DFT results

Crystal; Space group; Method; Result
tetragonal AgScC; I4/mmm, #139; r2SCAN; atomic volume 17 Å^3/atom
monoclinic B2S2O9; C2, #5; r²SCAN+rVV10; "elastic shear modulus 42 GPa; modulus of elasticity 94 GPa"